Simulation summary

ScCaSeS (No. 160) by PBEsol -> lowest zone-centre optic mode frequency (negative when imaginary) 176.2 cm⁻¹
Y2CoGa3 (Cm) by r²SCAN -> E_f -0.58 eV atom⁻¹
Pb5STe4 (No. 12) by SevenNet-l3i5 (machine-learned potential) -> lowest zone-centre optic mode frequency (negative when imaginary) 12.86 cm⁻¹
SnTiHf2S4Se4 (No. 12) by HSE06+D3(BJ) -> calculated band-gap energy 0.00 eV
K4IClBr2 (I-4) by r²SCAN (remark: without LO-TO splitting) -> highest phonon wavenumber at q = 0 (without LO–TO splitting) 149 cm⁻¹
Ge4SF6 (No. 146), at a pressure of 3 GPa by N12-SX -> calculated smallest valence-to-conduction band gap at the same k-point 4.096 eV
In4Co2Fe (No. 139) by PBEsol (remark: doubtful) -> calculated band-gap energy 0.00 eV
SnGe5SiC (No. 6) by GFN1-xTB (tight binding) -> transverse acoustic velocity vT in polycrystalline form 2.442 km s⁻¹, ΘD (elastic) 293.7 K
Zr2P2S (No. 139) by PBEsol -> calculated band-gap energy 0.00 eV
Ta2VB4 (Immm) by HISS -> volume per atom 9.6 A^3/atom
PbO2 (No. 58), at a pressure of 1.5 GPa by PBEsol -> unit-cell parameter c 3.408 angstrom, crystal density 9.440 g cm⁻³, longest Pb bond length in the first coordination shell 2.176 angstrom, relative volume variation -1.120 %; vs measured: PbO2 (P42/mnm) at ambient pressure: density = 9.4 g/cm³ (298 K)
InBNP (No. 160) by mBJ -> effective mass of electrons 0.23 m_0
Sr3PbS4 (No. 123) by PBEsol -> effective mass of electrons 0.20 m_0
Ag4Au3 (No. 71), +2.4% uniaxial strain parallel to [010] by HSEsol -> calculated band-gap energy 0.00 eV
InFeZr2 (No. 123) by PBEsol -> lattice parameter a 3.143 angstrom, unit-cell parameter c 7.520 angstrom, crystal density 7.893 g cm⁻³, nearest-neighbor distance averaged over all atoms 2.816 angstrom
LuNaO2 (No. 160) by B3PW91 -> calculated band-gap energy 5.48 eV
Li4ZnCuAl2 (Cmmm) by vdW-DF-cx (remark: doubtful: it includes the strain energy of another functional's geometry) -> E_f -0.09 eV atom⁻¹
Co5Ni (No. 10), constrained to the NiCu5 lattice by HISS (remark: doubtful: the cell isn't fully relaxed) -> DOS near EF (about ±0.2 eV) 0.190 states/eV per atom, DOS spin polarization near EF -2.23 %, highest spin magnetic moment among all atomic sites 2.277 μB
K2NiF2Br2 (C2/m) by HSE06 -> highest spin magnetic moment among all atomic sites 1.707 μB
Ga2InP2As (No. 119) by PBEsol -> hole effective mass mh* harmonically averaged over directions 0.127 m_0, VRH shear modulus G 41.45 GPa, aggregate Young's modulus Y (VRH) 104.6 GPa, c11 135.8 GPa, c12 28.24 GPa
MgScCo3Ni (R3m) by PBEsol -> volume per atom 12.8 A^3/atom
AlB2-type ScB2, (0001) biaxial strain, ε∥ = +1.6%, ε⊥ = 0 by HSE06 -> lowest zone-centre optic mode frequency (negative when imaginary) 404.3 cm⁻¹
SnZn2GeO6 (No. 146) by HSE06 -> volume per atom 10.6 A^3/atom
BeAg2GeTe3Se (P1), +1.5% biaxial strain in the (001) plane by PET-OMAD-S (machine-learned potential) -> lowest zone-centre optic mode frequency (negative when imaginary) 30.82 cm⁻¹
BaSe2S (No. 113), -3% uniaxial strain parallel to [100] by rSCAN -> calculated band-gap energy 1.14 eV
ScLiCl4 (No. 10) by rVV10 -> E_f -2.23 eV atom⁻¹
AgLaBaS3 (No. 63), +1.5% uniaxial strain parallel to [001] by vdW-DF-C09 -> calculated band-gap energy 1.72 eV
NiCoPd2Ca2P4 (No. 21) by PET-OMat-S (machine-learned potential) -> E_f -0.80 eV atom⁻¹
SnB2TiSe6 (No. 148) by SOGGA -> volume per atom 22.4 A^3/atom
Al6ZnMg2 (No. 12) by HISS -> calculated band-gap energy 0.00 eV
La2SrSe4 (No. 227) by r²SCAN -> effective mass of electrons 0.63 m_0
Mn4Ca2N2AsP (No. 38) by r²SCAN (remark: not the ground state; doubtful) -> VRH shear modulus G 67.89 GPa, aggregate Young's modulus Y (VRH) 164.5 GPa, Γ-point frequency of the computational cell's topmost phonon branch 566.5 cm⁻¹, energy relative to the composition-weighted average of CaMn2NP and CaMn2NAs in their Cmcm forms 6.820 meV atom⁻¹, νH 0.211, longitudinal wave speed cL in a polycrystal 6.058 km s⁻¹